Computed values

Crystal; Space group; Case; experimental value; Functional; Remark; Result
tetradymite-type Sb2SeTe2; -; Ti_Sb center, x_Ti = 12.5%; -; PBE+D3(BJ); -; "total magnetic moment per cell 0.922 μB; largest single-site spin moment (m_max) 0.680 μB"
rutile tin dioxide(100); P42/mnm; film thickness 4.8 Å; SnO2 (P42/mnm): ionisation energy 7.9 eV (valence band maximum relative to vacuum); PBE+D3(BJ); -; valence band maximum below the vacuum level 8.07 eV
ThCr2Si2-type BaPd2As2; I4/mmm; (100) surface, 9.0 Å film; -; r2SCAN; doubtful: it includes the strain energy of another functional's geometry; specific surface energy 0.71 J/m^2
GeSi4C; P3m1; -; -; PET-OMat-S (machine-learned potential); -; "elastic stiffness constant C44 56.00 GPa; Poisson's ratio from the Hill-averaged bulk and shear moduli 0.250; calculated Vickers hardness (empirical relation) 8.449 GPa; polycrystalline longitudinal sound velocity 7.297 km/s; S-wave velocity of the polycrystalline material 4.213 km/s; elastic Debye temperature θ_D 538.5 K"